DFT results

The etch step *GeCl2 + HCl(g) → *GeCl2-Cl + H (on 1 O) (HCl splitting its H-Cl bond; once the site has reacted with 2 HCl) on pristine rutile GeO2(110) (simulation box with 1.07 nm² in-plane area) was studied in r²SCAN+rVV10 (remark: not checked against measurements; other bonds change too; sensitive to the slab's thickness), where its Ea,rev equals 1.39 eV.